Crystal  Space group  System  Functional  min. optical phonon freq. at Γ (imag. as negative) [1/cm]
Ti6IrBi  Pm-3  +1% biaxial strain in the (001) plane  PBEsol  92.18
BiMgAg  F-43m  at 3 GPa  HSE03  127.1
montroydite (HgO)  Pnma  -  r2SCAN+D3(BJ)  37.32
Rh7Ta  Fm-3m  -  PET-MAD-S 1.6 (machine-learned potential)  90.30